Q: What does TASK give for a Si vacancy with added H near the interface of SiO2 on Si0.75Ge0.25(001) strained to Si (0.9 Å into the Si0.75Ge0.25 from interface 1) (remark: one site in one model; the passivant doesn't stay bonded at the defect; the defect moves or rebonds away from this site; includes a wider rearrangement of the stack; the same calculation in HSE06 missed its lab check)?
A: The thermodynamic charge transition level ε(0/-1) referenced to the Si$_{0.75}$Ge$_{0.25}$ valence band maximum is 0.52 eV.